Simulation summary

When MgRu2P2 [I4/mmm] is calculated with DFT-r2SCAN, the theoretical density is 6.48 g/cm³, the energy above the convex hull of competing phases is -54 meV per atom, the cohesive energy of the solid is 4.94 eV atom⁻¹ and the total density of states (TDOS) at EF is 0.38 per eV per atom. When ScMoO4 [C2/m] is calculated with r2SCAN+rVV10, the theoretical density is 4.98 g/cm³, the energy above the convex hull of competing phases is 30 meV per atom and the cohesive energy of the solid is 6.46 eV atom⁻¹.